Simulation summary

PBEsol run on Ti2SiGe (space group P2/m, #10), neutral germanium vacancy (V_Ge), 24 atoms per supercell finished: mean density of states in a window of roughly ±0.4 eV centred on E_F = 0.744 states/eV per atom